DFT results

Q: What does SOGGA give for Ca3Se2Te (P-3m1)?
A: The volume is 27.0 Å³ per atom.

Task: estimate the r²SCAN result for ε-Bi2O3 (Pccn).
Answer: formation energy -1.28 eV per atom
In experiments on Bi2O3 (P21/c), the formation enthalpy is -577 kJ/mol, or -1.196 eV/atom (298 K).

Q: What does evGW0@PBEsol give for alpha-cristobalite SiO2 (-0.5% isotropic strain within the (001) plane)?
A: The calculated band gap is 9.04 eV.
Measurements on unstrained SiO2 (phase not stated) find a band gap of 8.8 eV (approximate value).

Q: What does HSE06 give for Na3SH (Pm-3m)?
A: The lowest optical phonon at the zone centre (negative if imaginary) is 78.31 cm⁻¹.

Task: estimate the SOGGA result for Rb4HClBr2 (P2/m) (ε_[001] = -3%, uniaxial).
Answer: calculated band gap 3.52 eV

Q: What does HSE06 give for LaPtGe3 (I4mm) (+3% uniaxial strain along [001])?
A: The volume is 20.4 Å³ per atom.

Task: estimate the HSE06 result for Sc2Se2S (Immm).
Answer: calculated band gap 1.23 eV

Task: estimate the r²SCAN result for CoZr5 (P4/mmm).
Answer: density of states within about 0.2 eV of the Fermi level 1.054 states/eV per atom